Calculated properties

monoclinic HfO$_2$, Sn dopant on a Hf site, -1 charge state, S = 1/2, symmetry close to C1 by PBEsol on HSE06 geometries (remark: this charge is never the stable one) -> total net spin on hafnium atoms 0.12 electrons, total net spin on oxygen atoms 0.53 electrons, total net spin on tin atoms 0.36 electrons